Computed values

[HgBr(H2O)4]⁺(aq), distorted square-pyramidal geometry, singlet state by ωB97M-V/SMD//B3LYP-D4 with no outer waters -> IAO net charge q(Hg) 1.37 e, IAO atomic charge of the bromine ligand -0.61 e, average IAO charge per water ligand 0.06 e, q_IAO(most positive H) 0.439 e